Calculated properties

compound	symmetry	theory	volume per atom [A^3/atom]
tetragonal Zr6Co4AgAu	No. 139	EAM (force field)	17.7